Computed values

Calculations on electrons in TiSn4O10 [P-1] with r2SCAN + SOC yield a 300 K Seebeck coefficient when doped to 1e+18 carriers per cubic centimeter of -591 μV/K, a 300 K Seebeck coefficient when doped to 1e+19 carriers per cubic centimeter of -394 μV/K, a 300 K Seebeck coefficient when doped to 1e+20 carriers per cubic centimeter of -205 μV/K and a 300 K Seebeck coefficient when doped to 1e+21 carriers per cubic centimeter of -59 μV/K.
Calculations on n-type conduction in La2W3O12 [C2/c] with r2SCAN + SOC yield a 300 K Seebeck coefficient when doped to 1e+18 carriers per cubic centimeter of -593 μV/K, a 300 K Seebeck coefficient when doped to 1e+19 carriers per cubic centimeter of -396 μV/K, a 300 K Seebeck coefficient when doped to 1e+20 carriers per cubic centimeter of -204 μV/K and a 300 K Seebeck coefficient when doped to 1e+21 carriers per cubic centimeter of -47 μV/K.
With r2SCAN+rVV10 and r2SCAN, we obtain for CdIn2Se4 [P-42m] a largest squared electromechanical coupling factor for thickness-shear vibration of 3.1 %, a maximum effective transverse piezoelectric coefficient e31,f of 0.28 C m⁻² and an energy harvesting figure of merit in the optimum orientation of 0.9 GPa.
With r2SCAN+U, we obtain for SrFe2(SO3)4 [P2/m] an avg. on-site spring constant k of Sr of 86 N/m, an avg. on-site spring constant k of Fe of 237 N/m, an avg. on-site spring constant k of S of 668 N/m and an avg. on-site spring constant k of O of 273 N/m.
Calculations on n-type conduction in BiAlTeO6 [P-31c] with HSE06 + SOC yield a 600 K Seebeck coefficient when doped to 1e+18 carriers per cubic centimeter of -512 μV/K, a 600 K Seebeck coefficient when doped to 1e+19 carriers per cubic centimeter of -318 μV/K, a 600 K Seebeck coefficient when doped to 1e+20 carriers per cubic centimeter of -160 μV/K and a 600 K Seebeck coefficient when doped to 1e+21 carriers per cubic centimeter of -80 μV/K.
Calculations on Pd6AlSe2 [I4mm] with r2SCAN yield an electron–phonon coupling constant λ of 0.51, a share of the total EPC constant due to the three lowest-frequency phonon branches of 39 %, a superconducting critical temperature Tc of 0.70 K, a superconducting critical temperature Tc (anisotropic calculation) of 0.84 K, a McMillan Tc of 0.82 K and a Tc (Allen-Dynes) of 0.84 K.
With r2SCAN, we obtain for ZnInGaSeS3 [P1] (remark: signs depend on the cell's orientation) a piezoelectric coefficient d21 of 0.0 pC/N, a piezoelectric coefficient d22 of 0.2 pC/N, a piezoelectric coefficient d23 of -0.1 pC/N, a piezoelectric coefficient d24 of -2.7 pC/N, a piezoelectric coefficient d25 of -4.6 pC/N and a piezoelectric coefficient d26 of 0.4 pC/N.
Calculations on half-Heusler TbNiSb with r2SCAN + SOC (remark: The undoped crystal's own electrons and holes change the coefficient by 10 μV/K or more up to 10¹⁹ per cm³ at 600 K and up to 10²⁰ at 900 K, and the second set's often at heavier doping and lower temperature too. Those values hang on the gap, and on giving electrons and holes the same relaxation time. In the DFT code and without spin-orbit coupling, HSE06 gives these bands a gap of 0.47 eV) yield an intrinsic Seebeck coefficient at 300 K of 143 μV/K, an intrinsic Seebeck coefficient at 600 K of 58 μV/K and an intrinsic Seebeck coefficient at 900 K of 22 μV/K.
With r2SCAN+U, we obtain for SrFe3(PO4)3 [Imma] an rms vibrational amplitude of P in the a direction at 298 K of 0.067 Å, an rms displacement u_rms of P along [010] at T = 298 K of 0.064 Å, a 298 K rms displacement ⟨u_c²⟩^(1/2) of phosphorus atoms of 0.063 Å, an rms vibrational amplitude of O in the a direction at 298 K of 0.087 Å, an rms displacement u_rms of O along [010] at T = 298 K of 0.083 Å and a 298 K rms displacement ⟨u_c²⟩^(1/2) of oxygen atoms of 0.083 Å.
Calculations on Na2P2S6 [P21/m] with r2SCAN yield an E_hull of 0.0 meV per atom, a cohesive energy of the solid of 3.36 eV per atom and a density of 2.07 g cm⁻³.
Calculations on TiIrPtZn [I-4m2] with PBEsol + SOC yield a phonon energy at which the cumulative resistivity at 77 K reaches 50% of its total of 13 meV.
Calculations on low-temperature Li3AsO4 with r2SCAN yield a refractive index for light polarized along the a axis of 1.629, an index of refraction for b-polarized light of 1.623 and a n (E ∥ c) of 1.643.